Calculated properties

crystal & symmetry & method & remark & formation energy [eV per atom] \\
\hline
SnC & R3m, #160 & PBEsol+D3(BJ) & doubtful: it includes the strain energy of another functional's geometry & 0.71 \\